Computed values

β-Si3N4 (P63/m), interstitial Rh, charge +1, spin 1, about S6 symmetry, nucleus: N with 3 Si at 1.76 Å and 1 Rh at 2.46 Å, 2.46 Å from the atom with the most spin, mean of 6 alike / hybrid DFT (HSE06) / ¹⁴N Fermi contact hyperfine constant 7.03 MHz / dipolar hyperfine coupling T of ¹⁴N (A∥ = A_iso + 2T) 1.83 MHz / ¹⁴N NQCC -1.40 MHz / electric field gradient asymmetry parameter 0.14 / Voronoi spin population of the atom 0.059 electrons / s-projected spin magnetization within the atom's PAW sphere 0.005 electrons
c-BN, Cr_B, charge -2, spin 5/2, about Td symmetry, nucleus: N with 4 B at 1.53 to 1.58 Å, 4.0 Å from the atom with the most spin, mean of 12 alike / PBEsol on HSE06 geometries / ¹⁴N Fermi contact hyperfine constant 2.56 MHz / dipolar hyperfine coupling T of ¹⁴N (A∥ = A_iso + 2T) 0.15 MHz / ¹⁴N NQCC -0.54 MHz / Voronoi spin population of the atom 0.012 electrons
A-type La2O3, (N_O–Sr_La) defect complex, charge +3, spin 1/2, on the O site with 4 La at a mean 2.39 Å, about C1 symmetry, nucleus: N with 2 O at 1.35 Å, 1 Sr at 2.66 Å and 3 La at 2.68 to 3.29 Å, part of the defect and with the most spin / hybrid DFT (HSE06) / ¹⁴N Fermi contact hyperfine constant 36.3 MHz / dipolar hyperfine coupling T of ¹⁴N (A∥ = A_iso + 2T) 35.4 MHz / ¹⁴N NQCC 4.80 MHz / electric field gradient asymmetry parameter 0.35 / Voronoi spin population of the atom 0.584 electrons / s-projected spin magnetization within the atom's PAW sphere 0.020 electrons
2H-AlN, (N_i–N_i) defect complex, charge +1, spin 1/2, about C1 symmetry, nucleus: N with 1 N at 1.40 Å and 3 Al at 1.88 to 1.93 Å, 1.4 Å from the atom with the most spin / DD-PBE0 on HSE06 geometries / ¹⁴N Fermi contact hyperfine constant -0.01 MHz / dipolar hyperfine coupling T of ¹⁴N (A∥ = A_iso + 2T) 3.55 MHz / ¹⁴N NQCC 5.10 MHz / Voronoi spin population of the atom 0.054 electrons
wurtzite GaN, (Zn_Ga–V_Ga) defect complex, charge -1, spin 3/2, about C1 symmetry, nucleus: N with 3 Ga at 1.93 Å, 3.54 Å from the atom with the most spin / hybrid DFT (HSE06) / ¹⁴N Fermi contact hyperfine constant 12.1 MHz / dipolar hyperfine coupling T of ¹⁴N (A∥ = A_iso + 2T) 12.3 MHz / ¹⁴N NQCC 3.92 MHz / electric field gradient asymmetry parameter 0.03 / Voronoi spin population of the atom 0.809 electrons / s-projected spin magnetization within the atom's PAW sphere 0.023 electrons
beta-SiC, (N_C–V_Si) defect complex, 3C polytype, charge -1, spin 1, about C3v symmetry, nucleus: N with 3 Si at 1.77 Å, part of the defect, 3.43 Å from the atom with the most spin / DD-PBE0 on HSE06 geometries / ¹⁴N Fermi contact hyperfine constant -1.37 MHz / dipolar hyperfine coupling T of ¹⁴N (A∥ = A_iso + 2T) -0.02 MHz / ¹⁴N NQCC -2.83 MHz / Voronoi spin population of the atom 0.003 electrons
anatase TiO2 (I41/amd), Mg on Ti's site next to N on O's site, charge 0, spin 1/2, about Cs symmetry, nucleus: N with 1 O at 1.36 Å and 2 Ti at 1.95 to 2.02 Å, part of the defect and with the most spin / DD-PBE0 on HSE06 geometries / ¹⁴N Fermi contact hyperfine constant 21.3 MHz / dipolar hyperfine coupling T of ¹⁴N (A∥ = A_iso + 2T) 34.6 MHz / Voronoi spin population of the atom 0.655 electrons
sinoite (Si2N2O), (F_O–O_N) defect complex, charge +1, spin 1/2, about C1 symmetry, nucleus: N with 3 Si at 1.71 to 1.75 Å, 1.71 Å from the atom with the most spin / hybrid DFT (HSE06) (remark: this charge is never the stable one) / ¹⁴N Fermi contact hyperfine constant 20.9 MHz / dipolar hyperfine coupling T of ¹⁴N (A∥ = A_iso + 2T) 2.82 MHz / ¹⁴N NQCC -2.15 MHz / electric field gradient asymmetry parameter 0.25 / Voronoi spin population of the atom 0.054 electrons / s-projected spin magnetization within the atom's PAW sphere 0.007 electrons
InGaZnO4 (P2/m), (N_O–W_In) defect complex, Ga and Zn ordered in rows, charge +1, spin 1/2, on the In site with 6 O at a mean 2.19 Å and the O site with 1 Ga and 3 In at a mean 2.15 Å, about Cs symmetry, nucleus: N with 1 W at 1.80 Å, 1 Ga at 2.04 Å and 2 In at 2.37 Å, part of the defect, 1.8 Å from the atom with the most spin / DD-PBE0 on HSE06 geometries (remark: sensitive to the k-mesh) / ¹⁴N Fermi contact hyperfine constant -3.36 MHz / dipolar hyperfine coupling T of ¹⁴N (A∥ = A_iso + 2T) 1.40 MHz / ¹⁴N NQCC -1.97 MHz / Voronoi spin population of the atom -0.035 electrons